First-principles data

| Formula | Symmetry | System | Functional | Remark | Frequency below which phonons carry 50% of the heat [THz] | Mean free path below which phonons carry 50% of the heat [nm] |
|---|---|---|---|---|---|---|
| 4H-SiC | P63mc | Ca on C's site, 4H polytype, hexagonal (h) C site, charge +2, Ca relaxed off the site, no free-carrier scattering, 1e20 defects/cm³, 300 K, relaxation-time approximation | HSE06 (partly with r2SCAN force constants) + T-matrix and Boltzmann transport | the same calculation in r2SCAN missed its lab check on dopants that give free carriers; the defect's scattering is probably a little low; may not be converged in the phonon mesh; rough, as its electronic state depends on the k-points | 2.1 | 1900 |